Computed values

O interstitial near the SiO2/4H-SiC(11-20) interface, z = 1.0 Å into a-SiO2 (z = 0 at interface 2), nearest bonded atoms 2 Si at q = +2 and 2 Si at q = -2 | HISS (remark: one site in one model; its rebonding leaves an atom further out short of a bond; the same calculation in HSE06 missed its lab check) | transition level above valence band of 4H-SiC (0/-2) 2.90 eV